First-principles data

Formula	System	Method	Remark	Result
perovskite (SrTiO3)_8 containing 4 substitutional Ba at Sr positions	one quasi-random cell, (111) film clamped to the lattice of SrRuO3, space group Cc, pseudocubic axes a ≤ b ≤ c	DFT (LDA)	not checked against measurements; for one orientation of the dopants; omits the quantum motion that keeps real SrTiO3 non-polar; includes local shifts around the defects	mean polar off-centring of titanium along the a axis 0.033 Å; average b-axis polar displacement of titanium atoms 0.033 Å; mean polar displacement Δ_Ti along c 0.036 Å
anatase TiO2:Sc,P (1 Sc and 1 P at Ti sites, 16-formula-unit cell)	lowest-energy configuration found, zero stress, space group P1, axes of the ideal anatase cell with a ≤ b	DFT (LDA)	not checked against measurements; includes local shifts around the defects	mean polar off-centring of titanium along the a axis 0.000 Å; average b-axis polar displacement of titanium atoms 0.006 Å; mean polar displacement Δ_Ti along c 0.008 Å
defective BaTiO3 in the perovskite structure with 1 O vacancy and 2 Ti-site Er per 8 f.u.	most favorable arrangement found, cell and ions relaxed, space group P1, referred to pseudo-cubic axes a ≤ b ≤ c	r²SCAN+rVV10	not checked against measurements; includes local shifts around the defects	mean polar off-centring of titanium along the a axis 0.117 Å; average b-axis polar displacement of titanium atoms 0.117 Å; mean polar displacement Δ_Ti along c 0.054 Å; ionic polarization calculated from formal charges 17.1 μC/cm2
CaTiO3 in the perovskite structure with 1 Sr and 1 Zr substituting for Ca and Ti, respectively, per 8 f.u.	one SQS supercell relaxed to zero stress, P1 symmetry, pseudocubic a ≤ b ≤ c	DFT (LDA)	not checked against measurements; the perovskite cell's tilts and polarity may come from its cation order; includes local shifts around the defects	mean polar off-centring of titanium along the a axis 0.004 Å; average b-axis polar displacement of titanium atoms 0.001 Å; mean polar displacement Δ_Ti along c 0.043 Å
perovskite (BaTiO3)_8 containing 1 substitutional C at Ti positions	space group R3m, zero stress, pseudocubic axes with a ≤ b ≤ c	r²SCAN+rVV10	not checked against measurements; functionals give different forms of the perovskite cell; includes local shifts around the defects	mean polar off-centring of titanium along the a axis 0.122 Å; average b-axis polar displacement of titanium atoms 0.122 Å; mean polar displacement Δ_Ti along c 0.122 Å
perovskite BaTiO3 with 1 Ca for Ba and 1 Zr for Ti in 8 formula units	one quasi-random cell, stress-free, space group R3m, pseudocubic axes a ≤ b ≤ c	DFT-PBEsol	not checked against measurements; includes local shifts around the defects	mean polar off-centring of titanium along the a axis 0.108 Å; average b-axis polar displacement of titanium atoms 0.108 Å; mean polar displacement Δ_Ti along c 0.108 Å
a (001) superlattice of perovskite BaTiO3 and BaZrO3	1 and 1 cation planes in turn, stress-free, space group Amm2, pseudocubic axes a ≤ b	DFT-PBEsol	not checked against measurements; its symmetry isn't settled	mean polar off-centring of titanium along the a axis 0.175 Å; average b-axis polar displacement of titanium atoms 0.175 Å; mean polar displacement Δ_Ti along c 0.000 Å
(Lu, H) co-doped rutile TiO2 (1 Ti-site Lu and 1 interstitial H in 16 f.u.)	space group P1, lowest-energy configuration sampled, fully relaxed at zero pressure, a ≤ b in the parent rutile frame	r²SCAN+rVV10	not checked against measurements; the rutile cell can't hold a distortion that may lower it; undoped rutile TiO2 comes out much too soft; includes local shifts around the defects	mean polar off-centring of titanium along the a axis 0.021 Å; average b-axis polar displacement of titanium atoms 0.012 Å; mean polar displacement Δ_Ti along c 0.021 Å